aqueous [Te(C6H5O7)(OH)4]⁻, octahedral, singlet, ligand bound by 1 alcohol O and 1 carboxyl O, protonated at carboxyl O; ligand, in any protonation state: citrate by ωB97M-V/SMD//B3LYP-D4 with 12 explicit outer waters → total intrinsic atomic orbital charge on the outer waters -0.09 e